First-principles data

Crystal, Case, Method, Remark, Result
"SiO2(101) (α-cristobalite, 4.9 single silanols/nm²)", "reaction O-GaCl2* + H2O → O-GaCl(OH)* + HCl (co-reactant's ligand exchange; following O-H* + GaCl3 → O-GaCl2* + HCl; the grafted Ga is bonded to one O and one OH of the surface), 1.63 nm² cell", RPBE//r2SCAN+rVV10, r2SCAN+rVV10 missed its lab check on barriers; a higher saddle may lie on the way, "E_act (adsorbed reactants → TS) 1.35 eV; TS energy relative to isolated reactants 0.86 eV; E(TS) − E(adsorbed products) 0.28 eV; overall kinetic barrier (largest E_later − E_earlier over all pairs of states, counting desorption) 1.35 eV"
Ge(111):H with one H per top Ge, "etch step (*Ge)3GeCl + HF(g) → (*Ge)2GeClF + *GeH (HF breaking the Ge-Ge back bond), 1.25 nm² cell", rev-vdW-DF2//r2SCAN+rVV10, r2SCAN+rVV10 missed its lab check on barriers, E(TS) − E(adsorbed state) 2.11 eV; transition state energy with respect to the separated reactants 1.82 eV; reverse activation energy 1.24 eV
clean Si(111)-(2×2) adatom reconstruction, "reaction Sb(CH3)3(g) → Sb(CH3)2* + CH3* (dissociative adsorption; Sb(CH3)2 goes to the Si rest atom and CH3 to the Si adatom) at an adatom and the nearest rest atom (bare Si and bare Si), 1.54 nm² cell", RPBE//r2SCAN+rVV10, r2SCAN+rVV10 missed its lab check on barriers; a spin crossing wasn't calculated; the path was followed in a higher electronic state; the surface has already gained unpaired spins, barrier height referenced to the adsorbed state 0.77 eV
beta-Si3N4 (0001) surface bearing 6.0 NH2 and 6.0 NH per nm², "etch step (*N)HfF3 + HCl(g) → *NH + HfClF3(g) (HCl breaking the last Hf-N back bond; once the site has reacted with 2 HF; Hf in place of the reacting Si atom; the site also has a dative bond to *NH2), 1.50 nm² cell", ωB97M-V//r2SCAN+rVV10, r2SCAN+rVV10 missed its lab check on barriers; a higher saddle may lie on the way, "E(TS) − E(adsorbed state) 1.85 eV; transition state energy with respect to the separated reactants 0.84 eV; reverse reaction barrier with the products still adsorbed 2.41 eV; overall barrier height with desorption, max(Ej − Ei) for state j after state i 2.33 eV"
"hydroxylated α-Al2O3(0001), with 15.3 bridging OH per nm²", "reaction O-H* + (O)2WF4* → (O)3WF3* + HF (later ligand exchange; following O-H* + WF6 → O-WF5* + HF and then O-H* + O-WF5* → (O)2WF4* + HF; the grafted W is bonded to two O and one OH of the surface), 1.37 nm² cell", RPBE//r2SCAN+rVV10, r2SCAN+rVV10 missed its lab check on barriers, "activation energy, taken as the largest minimum-to-saddle rise 0.62 eV; reverse-direction barrier height, max rise from a minimum to a saddle 0.45 eV; overall kinetic barrier (largest E_later − E_earlier over all pairs of states, counting desorption) 0.62 eV"
hydroxylated bixbyite In2O3 (111) surface at a bridging-OH density of 3.4 nm⁻², "etch step *In + *OH + HF(g) + NH3(g) → *In-F + H2O(g) + NH3(g) (HF turning OH into H2O, with NH3 as the proton's relay), 1.78 nm² cell", HSE06-D3(BJ)//r2SCAN+rVV10, not checked against measurements; a higher saddle may lie on the way; the barrier may be largely the molecule's release from another site; the saddle covers only a later part of the step, E_act (adsorbed reactants → TS) 0.31 eV; TS energy relative to isolated reactants -1.70 eV
otherwise H-covered 3C-SiC(001)-2×1, "reaction CH3* → CH2* + H* (decomposition of an adsorbed fragment; the group's H moves to a surface Si atom that is bonded to its site) at the two atoms of one dimer (Si-CH3 and bare Si), 1.52 nm² cell", r2SCAN+rVV10, this method missed its lab check on barriers, activation energy 2.31 eV; reverse activation energy 1.76 eV
anatase TiO2(001) surface hydroxylated with 4.7 singly coordinated (terminal) OH per nm², "reaction O-H* + TiCp2Cl2 → O-Ti(C5H5)2Cl* + HCl (first ligand exchange), 1.28 nm² cell", ωB97M-V//r2SCAN+rVV10, r2SCAN+rVV10 missed its lab check on barriers; a lower path may exist, barrier height referenced to the adsorbed state 1.21 eV; ETS relative to separated reactants 0.23 eV; reverse activation energy from an intermediate 1.58 eV